First-principles data

crystal & space group & theory & result \\
\hline
Ta2Fe4O9 & Cc, no. 9 & r2SCAN+U shifted to the HSE06 gap & index of refraction for c-polarized light (589 nm) 2.16; refractive index for 589 nm light polarised parallel to the a-axis 2.24; nb(589 nm) 2.25 \\
TiOF & Pmmn, no. 59 & r2SCAN+U+rVV10 shifted to the HSE06 gap & refractive index for 589 nm light polarised parallel to the a-axis 1.88; nb(589 nm) 2.11; index of refraction for c-polarized light (589 nm) 1.81 \\
NbNa3OF6 & P2_12_12_1, no. 19 & r2SCAN shifted to the HSE06 gap & refractive index for 589 nm light polarised parallel to the a-axis 1.62; nb(589 nm) 1.54; index of refraction for c-polarized light (589 nm) 1.51 \\
InCs2P & Amm2, no. 38 & r2SCAN+rVV10 shifted to the HSE06 gap & refractive index for 589 nm light polarised parallel to the a-axis 3.31; nb(589 nm) 2.08; index of refraction for c-polarized light (589 nm) 2.78 \\
Mn3Cr2SnP6O24 & P1, no. 1 & r2SCAN+U shifted to the HSE06 gap & refractive index at 589 nm in a direction 21° from the a axis 1.39; refractive index at 589 nm at 54° to the c axis 1.47; refractive index at 589 nm at 37° to the c axis 2.13 \\
C9H8N4O2S & P-1, no. 2 & r2SCAN+rVV10 shifted to the HSE06 gap & refractive index at 589 nm in a direction 45° from the a axis 1.74; refractive index at 589 nm at 14° to the c axis 1.93; real part of the refractive index at 589 nm with the electric field 42° off the b axis 2.11 \\
Na3Nd2AcTe6 & C2/m & r2SCAN+rVV10 shifted to the HSE06 gap & refractive index at 589 nm normal to the ab plane 2.76; nb(589 nm) 2.99; refractive index for 589 nm light polarised parallel to the a-axis 2.99 \\
Bi7La2O14 & P1, no. 1 & r2SCAN+rVV10 shifted to the HSE06 gap & real part of the refractive index at 589 nm with the electric field 53° off the b axis 2.21; refractive index at 589 nm at 18° to the c axis 2.27; refractive index at 589 nm in a direction 28° from the a axis 2.42 \\